Calculated properties

Compound; Symmetry; System; Functional; Average O 1s core-electron binding energy (CEBE) in the core-hole approach [eV]; Site-to-site spread in O 1s binding energy (max − min) [eV]
monoclinic K3CuMo2O8; #15; element: O; r2SCAN, with a core hole; 530.19; 0.70